Calculated properties

Crystal; Space group; Theory; Volume [Å³ per atom]
rock salt CaSe; Fm3̄m; LDA; 24